Computed values

r²SCAN gives hexagonal Be3B3C3N in No. 194 a volumetric mass density of 2.29 g/cm^3, an energy relative to competing phases of 329 meV per atom and an E_coh of 5.87 eV/atom.
In the lab, AgBiS2 (matildite, P-3m1) shows a density of 6.9 g/cm³. r2SCAN+D4 gives rhombohedral AgBiS2 in No. 166 a volumetric mass density of 7.22 g/cm^3 and an energy relative to competing phases of 0 meV per atom.
r²SCAN predicts that CaNiC2 in P4/mmm has a volumetric mass density of 3.20 g/cm^3, an energy relative to competing phases of 163 meV per atom, an E_coh of 5.60 eV/atom and a total DOS at the Fermi energy of 0.22 per eV per atom.
r²SCAN predicts that Ca3SbH(BH4)2 in Pmn21 (no spin) has a volumetric mass density of 2.25 g/cm^3 and an E_coh of 3.36 eV/atom.
r2SCAN+rVV10 predicts that Na4P2Se6 in Cmce has a volumetric mass density of 3.40 g/cm^3, an energy relative to competing phases of -25 meV per atom and an E_coh of 3.16 eV/atom.
r²SCAN predicts that tetragonal Ti2CuH2 in No. 139 has a volumetric mass density of 5.36 g/cm^3, an energy relative to competing phases of 53 meV per atom, an E_coh of 3.92 eV/atom and a total DOS at the Fermi energy of 0.48 per eV per atom.
r²SCAN gives monoclinic PbBiVO5 in No. 12 a volumetric mass density of 7.46 g/cm^3, an energy relative to competing phases of 9 meV per atom and an E_coh of 4.93 eV/atom.
r²SCAN gives cubic MgPtAs in No. 216 a volumetric mass density of 8.78 g/cm^3, an energy relative to competing phases of 95 meV per atom, an E_coh of 4.09 eV/atom and a total DOS at the Fermi energy of 0.42 per eV per atom.
r2SCAN+rVV10 predicts that orthorhombic SrCaTi2O6 in No. 57 has a volumetric mass density of 4.61 g/cm^3, an energy relative to competing phases of 13 meV per atom and an E_coh of 6.62 eV/atom.
r²SCAN predicts that PdCu2H2 in P-3m1 has a volumetric mass density of 8.90 g/cm^3, an energy relative to competing phases of 150 meV per atom, an E_coh of 3.23 eV/atom and a total DOS at the Fermi energy of 0.21 per eV per atom.
GGA-PBE predicts that C15 HfZn2 in Fd-3m has a volumetric mass density of 10.35 g/cm^3, an energy relative to competing phases of 15 meV per atom, an E_coh of 3.09 eV/atom and a total DOS at the Fermi energy of 0.77 per eV per atom.
r²SCAN gives orthorhombic GeAs2 in No. 62 a volumetric mass density of 5.18 g/cm^3, an energy relative to competing phases of 43 meV per atom and an E_coh of 3.23 eV/atom.
r2SCAN+rVV10 predicts that trigonal Ca2Pb4Se3Br6 in No. 164 has a volumetric mass density of 5.70 g/cm^3, an energy relative to competing phases of 14 meV per atom and an E_coh of 3.64 eV/atom.
GGA-PBEsol predicts that rhombohedral CuTiS2 in No. 160 has a volumetric mass density of 4.63 g/cm^3 and a total DOS at the Fermi energy of 0.50 per eV per atom.
r²SCAN predicts that orthorhombic LiRuIr2Zn2 in No. 38 (without spin polarization) has a volumetric mass density of 12.82 g/cm^3, an E_coh of 4.30 eV/atom and a total DOS at the Fermi energy of 0.938 per eV per atom.
As measured, TaTe2 (monoclinic, C2/m) has a density of 9.4 g/cm³ (298 K). r2SCAN+rVV10 gives TaTe2 in R3m a volumetric mass density of 8.75 g/cm^3 and an E_coh of 4.86 eV/atom.